DFT results

supported Mn_5 cluster on bare c-TaN(100) with a distorted substrate, most stable flat-lying geometry by DFT-PBEsol (remark: a soft, vacancy-free slab, unlike the real crystal) -> r_min(Mn-Mn) within the cluster 2.54 Å, closest contact with a surface N atom 1.87 Å, sum of the Bader charges of the cluster atoms 0.92 e, Hirshfeld-partitioned net spin moment on the supported cluster 17.2 μB, cluster–support adhesion energy, E_adh (gas-phase cluster fixed in the adsorbed geometry as reference, positive for binding) 10.63 eV
Mn_5 cluster on the clean m-HfO2(-111) surface, most stable flat-lying geometry by r2SCAN+rVV10 (remark: its magnetic state differs between methods) -> r_min(Mn-Mn) within the cluster 2.58 Å, closest contact with a surface O atom 1.95 Å, sum of the Bader charges of the cluster atoms 1.14 e, Hirshfeld-partitioned net spin moment on the supported cluster 21.5 μB, cluster–support adhesion energy, E_adh (gas-phase cluster fixed in the adsorbed geometry as reference, positive for binding) 6.15 eV
Mn cluster with 6 atoms on W(110), most stable flat-lying geometry by r2SCAN+rVV10 -> r_min(Mn-Mn) within the cluster 2.71 Å, closest contact with a surface W atom 2.56 Å, sum of the Bader charges of the cluster atoms 1.24 e, Hirshfeld-partitioned net spin moment on the supported cluster 8.7 μB, cluster–support adhesion energy, E_adh (gas-phase cluster fixed in the adsorbed geometry as reference, positive for binding) 16.82 eV
Mn_4 on single-layer MoS2, most stable 3D or vertical isomer by r2SCAN+rVV10 (remark: its magnetic state differs between methods) -> r_min(Mn-Mn) within the cluster 2.61 Å, closest contact with a surface S atom 2.27 Å, sum of the Bader charges of the cluster atoms 1.89 e, Hirshfeld-partitioned net spin moment on the supported cluster 0.9 μB, cluster–support adhesion energy, E_adh (gas-phase cluster fixed in the adsorbed geometry as reference, positive for binding) 2.90 eV
manganese cluster (n = 5) on a graphene support, most stable 3D or vertical isomer by r2SCAN+rVV10 -> r_min(Mn-Mn) within the cluster 2.52 Å, closest contact with a surface C atom 2.33 Å, sum of the Bader charges of the cluster atoms 1.45 e, Hirshfeld-partitioned net spin moment on the supported cluster 2.1 μB, cluster–support adhesion energy, E_adh (gas-phase cluster fixed in the adsorbed geometry as reference, positive for binding) 1.57 eV